First-principles data

Sc-doped GaAs (F-43m, 6.25% of Ga sites substituted, 1.4×10²¹ cm⁻³), periodic arrangement of neutral dopant atoms, cell size and shape as in the undoped r2SCAN bulk | r2SCAN meta-GGA | average linear lattice strain if the cell were allowed to relax: 0.569 % | fractional lattice constant change divided by dopant number density: 4.14 Å^3
aluminum-doped cubic ZnS (space group F-43m), 1.56% Zn-site substitution, 4.0×10²⁰ cm⁻³, periodic arrangement of neutral dopant atoms, cell size and shape as in the undoped r2SCAN bulk | r2SCAN meta-GGA (remark: not checked against measurements) | average linear lattice strain if the cell were allowed to relax: 0.152 % | fractional lattice constant change divided by dopant number density: 3.81 Å^3 | calculated ΔE_g from dopant-induced strain only: -0.021 eV
Ta-doped β-Ga2O3 (C2/m, 8.33% of Ga sites substituted, 3.2×10²¹ cm⁻³), periodic neutral doping, 6 O neighbour shell, cell fixed at the r2SCAN lattice of the undoped host, local symmetry m | r2SCAN meta-GGA (remark: not checked against measurements) | average linear lattice strain if the cell were allowed to relax: 1.243 % | fractional change in lattice parameter a upon cell relaxation: 0.957 % | linear strain along b after variable-cell relaxation: 1.813 % | relaxed-cell strain normal to the ab plane: 0.961 % | fractional lattice constant change divided by dopant number density: 3.92 Å^3 | calculated ΔE_g from dopant-induced strain only: -0.293 eV
crystalline InGaZnO4 (R3m) at a substitutional Tl doping level of 3.1×10²¹/cm³ (Zn-site fraction 25%), Ga and Zn occupying separate layers, ordered neutral dopants, lattice vectors from the r2SCAN-relaxed undoped crystal | r2SCAN meta-GGA (remark: not checked against measurements) | average linear lattice strain if the cell were allowed to relax: 1.339 % | lattice strain Δc/c₀ at zero stress: 2.688 % | eigenstrain perpendicular to the c axis: 0.664 % | fractional lattice constant change divided by dopant number density: 4.37 Å^3 | calculated ΔE_g from dopant-induced strain only: -0.189 eV
Te-doped GaSb (F-43m, 6.25% of Sb sites substituted, 1.1×10²¹ cm⁻³), ordered array of charge-neutral dopants, undoped lattice constants from r2SCAN+rVV10 | r2SCAN meta-GGA (remark: rough, as the carriers share unlike valleys) | average linear lattice strain if the cell were allowed to relax: 0.408 % | fractional lattice constant change divided by dopant number density: 3.71 Å^3
Fd-3m Ge_(1−x)Mn_x with x = 1.56% (6.8×10²⁰ substitutional Mn atoms per cm³), periodic arrangement of neutral dopant atoms, cell size and shape as in the undoped r2SCAN bulk | r2SCAN meta-GGA | average linear lattice strain if the cell were allowed to relax: 0.052 % | fractional lattice constant change divided by dopant number density: 0.76 Å^3
hydrogen-doped TiO2 in the anatase (I41/amd) structure (H on 1.56% of O sites, 9.1×10²⁰ H atoms per cm³), periodic arrangement of neutral dopant atoms, cell size and shape as in the undoped r2SCAN bulk | r2SCAN meta-GGA (remark: not checked against measurements) | average linear lattice strain if the cell were allowed to relax: -0.011 % | lattice strain Δc/c₀ at zero stress: -0.290 % | eigenstrain perpendicular to the c axis: 0.128 % | fractional lattice constant change divided by dopant number density: -0.12 Å^3 | calculated ΔE_g from dopant-induced strain only: -0.016 eV
GaN (space group P63mc) doped with 2.7×10²¹ cm⁻³ P (6.25% of the N sublattice), periodic arrangement of neutral dopant atoms, cell size and shape as in the undoped r2SCAN bulk | r2SCAN meta-GGA (remark: not checked against measurements) | average linear lattice strain if the cell were allowed to relax: 1.348 % | lattice strain Δc/c₀ at zero stress: 1.466 % | eigenstrain perpendicular to the c axis: 1.289 % | fractional lattice constant change divided by dopant number density: 4.91 Å^3 | calculated ΔE_g from dopant-induced strain only: -0.277 eV
wz-CdS (P6_3mc) with 2.78% Cl substitution on the S sublattice, 5.5×10²⁰ cm⁻³, ordered array of charge-neutral dopants, undoped lattice constants from r2SCAN+rVV10 | r2SCAN meta-GGA (remark: not checked against measurements) | average linear lattice strain if the cell were allowed to relax: 0.270 % | lattice strain Δc/c₀ at zero stress: 0.366 % | eigenstrain perpendicular to the c axis: 0.222 % | fractional lattice constant change divided by dopant number density: 4.87 Å^3 | calculated ΔE_g from dopant-induced strain only: -0.023 eV
4H-SiC (P63mc) with Mg on 6.25% of the Si sites (3.0×10²¹ cm⁻³), periodic array of neutral dopants, site beside 4 C (quasi-cubic), at the undoped r2SCAN lattice, site symmetry 3m | r2SCAN meta-GGA (remark: not checked against measurements; another form is close in energy, and other methods may prefer it) | average linear lattice strain if the cell were allowed to relax: 0.705 % | lattice strain Δc/c₀ at zero stress: 0.890 % | eigenstrain perpendicular to the c axis: 0.613 % | fractional lattice constant change divided by dopant number density: 2.33 Å^3 | calculated ΔE_g from dopant-induced strain only: -0.013 eV
Te-doped BAs (F-43m, 3.12% of As sites substituted, 1.1×10²¹ cm⁻³), periodic arrangement of neutral dopant atoms, cell size and shape as in the undoped r2SCAN bulk | r2SCAN meta-GGA (remark: not checked against measurements) | average linear lattice strain if the cell were allowed to relax: 0.319 % | fractional lattice constant change divided by dopant number density: 2.80 Å^3 | calculated ΔE_g from dopant-induced strain only: 0.010 eV